First-principles data

crystal; method; remark; activation energy from the adsorbed reactant [eV]
process Hf(NH2)Br4(a) → Hf(HBr)(NH)Br3(a) at the Hf/N-terminated HfN(100) surface; optB88-vdW//rev-vdW-DF2; the same calculation in rev-vdW-DF2 missed its lab check; 1.77